Computed values

| Crystal | Symmetry | System | Method | Remark | Average bond length change upon relaxation from the ideal cut [%] | Greatest width of the nanowire between atomic centres [Å] |
|---|---|---|---|---|---|---|
| RuAl | Pm-3m | free-standing 0.8 nm diameter [110] nanowire, 16 atoms per repeat, as Al8Ru8 | DFT (r2SCAN) | magnetic here, unlike the bulk, perhaps spuriously | -2.3 | 6.7 |
| CoAl (cobalt monoaluminide) | Pm-3m | isolated [110] nanowire with a diameter of 0.85 nm, made, 20 atoms per unit cell, composition Al10Co10 | DFT (PBEsol) | - | -1.3 | 7.1 |